First-principles data

[r2SCAN] YSi2N3 (space group Pnma): net magnetization = 0.00 Bohr magnetons per atom
[r²SCAN+rVV10] Ni2TeS (space group Pmmn, No. 59): ΔE_f = -0.28 eV/atom
[r2SCAN] MgAl3GeN5 (space group P21): ΔE_f = -1.26 eV/atom
[r2SCAN] ThGaSi (space group P-6m2, No. 187): bulk elastic modulus = 106 GPa
[r2SCAN] NbWCo2 (space group P21/m, No. 11): highest magnetic moment on any atom = 1.69 μB, magnetic polarization J = 0.00 T, absolute DOS spin polarization at E_F = 0.00 %, ferromagnetic stabilization energy relative to the lowest competing magnetic order = -10 meV per magnetic atom
[r²SCAN+U+rVV10] SnV2O5 (space group Pmmn, No. 59): mean atomic volume = 12.4 Å³/atom
[PBEsol] (12-32) V9InSn2 surface (space group P-3c1, No. 165): electron work function = 4.26 eV
[r²SCAN+U] BaSrTiF6 (space group P3m1): mean atomic volume = 15.7 Å³/atom
[r²SCAN+rVV10] Zn2ZrTiTe6 (space group Pm, No. 6): ΔE_f = -0.68 eV/atom
[r²SCAN, calibrated] Ba2Sn2Te (space group R-3m), element: Sn: tin-119 chemical isomer shift = 2.19 mm/s
[r2SCAN] RhVO4 (space group P2/c, No. 13): ρ_calc = 6.11 g/cm^3, E_hull (compound itself excluded from the hull) = 38 meV atom⁻¹, cohesive energy (E_coh) = 5.40 eV/atom
[HSE06] Fe2GeO5 (space group Pmc21, No. 26): highest magnetic moment on any atom = 3.88 μB, magnetic polarization J = 0.00 T, ferromagnetic stabilization energy relative to the lowest competing magnetic order = -270.8 meV per magnetic atom
[r2SCAN] Ca2Fe3Si4 (space group Cmcm): ρ_calc = 4.05 g/cm^3, E_hull (compound itself excluded from the hull) = 54 meV atom⁻¹, cohesive energy (E_coh) = 4.45 eV/atom, total density of states (TDOS) at E_F = 0.39 per eV per atom
[r²SCAN+D4] S (space group R-3), (11-20) surface: surface energy per unit area = 0.12 J/m²
[PBEsol+DMFT at 600 K with a fixed double counting, paramagnetic] WMn2 (space group P63/mmc), double counting: fixed, bands: pbesol, kelvin: 600: computed paramagnetic-phase band gap from dynamical mean-field theory = 0.0 eV, ratio of the DMFT effective mass to the band mass = 1.60, γ per formula unit (DMFT) = 13.5 mJ/(mol K²), largest persistent on-site moment along one axis in the paramagnetic DMFT solution = 0.70 μB, largest DMFT instantaneous on-site magnetic moment (z component) = 2.16 μB
[r2SCAN] SrCrCoPdP3 (space group Pnma, No. 62): ρ_calc = 5.68 g/cm^3, E_hull (compound itself excluded from the hull) = 96 meV atom⁻¹, cohesive energy (E_coh) = 4.17 eV/atom, total density of states (TDOS) at E_F = 0.40 per eV per atom
[r2SCAN] (0 1 7) V2PdAu2 surface (space group Immm, No. 71) (remark: perhaps lowered by a distortion): surface energy per unit area = 1.48 J/m²
[r2SCAN] Ca2Y3Co5C5 (space group P42, No. 77): ρ_calc = 4.99 g/cm^3, E_hull (compound itself excluded from the hull) = 96 meV atom⁻¹, cohesive energy (E_coh) = 5.40 eV/atom, total density of states (TDOS) at E_F = 0.54 per eV per atom
[r2SCAN] MgIr2Zn5 (space group I4mm): modulus of rigidity = 57 GPa, Young's modulus E = 152 GPa
[r2SCAN] YGa3N4 (space group Cmc21, No. 36): ρ_calc = 5.99 g/cm^3, E_hull (compound itself excluded from the hull) = 40 meV atom⁻¹, cohesive energy (E_coh) = 4.91 eV/atom
[r2SCAN] (0 0 1) Sn2Ge surface (space group C2/m, No. 12): surface energy per unit area = 0.83 J/m²
[r2SCAN] Cu4O (space group Imma, No. 74) (remark: the magnetic order is undecided): net magnetization = 0.01 Bohr magnetons per atom
[r²SCAN+rVV10] BiGa2O5 (space group Pc, No. 7): ΔE_f = -1.75 eV/atom
[r2SCAN] Sr2YbRuO6 (space group P21/c, No. 14): ΔE_f = -2.64 eV/atom
[r²SCAN+rVV10] Cr2Se2S (space group C2/c, No. 15): ΔE_f = -0.89 eV/atom
[HSE06] Li3CaV3O3H9F23 (space group P3, No. 143): ΔE_f = -2.45 eV/atom
[r²SCAN+rVV10] B14Se5 (space group Cm, No. 8): mean atomic volume = 12.9 Å³/atom
[r2SCAN] TaNb7Mn16Sn8 (space group Fm-3m), (311) surface: surface energy per unit area = 1.55 J/m²
[r2SCAN] Ge3N4 (space group Cmmm): ε_elec from r2SCAN = 6.40
[PBEsol] V4PtGa3 (space group P-4m2): bulk elastic modulus = 172 GPa
[r²SCAN+rVV10] Sb3S4 (space group Pnma, No. 62): computed band gap E_g = 0.90 eV
[HSE06] rutile PdF2 (space group P42/mnm, No. 136): computed band gap E_g = 3.20 eV